Simulation summary

1. In3PAs2 (P63mc, no. 186): PET-OMat-S+D3(BJ) (machine-learned potential) C44 22.28 GPa
2. 6R-CaGe2 (R-3m): DFT-PBE C44 36.97 GPa, polycrystalline Poisson's ratio ν (Hill average) 0.236, polycrystalline longitudinal elastic wave velocity v_l 4.646 km/s, transverse sound velocity v_t of the polycrystalline aggregate 2.731 km/s, Debye characteristic temperature from elastic data 312.3 K
3. GaY4Sb (R-3m, no. 166): PET-MAD-S 1.6 (machine-learned potential) C44 15.37 GPa
4. AlGaAsSb (R3m, no. 160): PET-OMat-S+D3(BJ) (machine-learned potential) C44 28.19 GPa